Computed values

Compound; Space group; Method; Result
ZnHg2MgS4; I-42m, #121; r²SCAN+rVV10; E_f -0.74 eV per atom
(0001) CuRu surface; R-3m, #166; r2SCAN; work function 4.63 eV